* KNdO2 (#166), (10-10) in-plane biaxial strain of +1.5%, no out-of-plane cell relaxation: DFT-PBEsol theoretical band gap 0.00 eV
* CBr3F (#62), 6 GPa: HSE06+D3 theoretical band gap 4.67 eV
* LaCo (#194), (0001) in-plane biaxial strain of +1%, no out-of-plane cell relaxation: DFT-PBEsol theoretical band gap 0.00 eV
* Ba2Sr2SnS5 (P1), P1 order with 44% unlike pairs: DFT-HSE06 theoretical band gap 2.36 eV
* C10H24As2O4 (C2/m): RS-DDH theoretical band gap 6.30 eV
* KAlSnPbO6 (R3): mBEEF theoretical band gap 0.50 eV
* AlB2 (#191), +2% [1-100] uniaxial strain, lateral dimensions fixed: HSE12 theoretical band gap 0.00 eV
* Al4As3Sb (#115): DFT (LDA) theoretical band gap 0.91 eV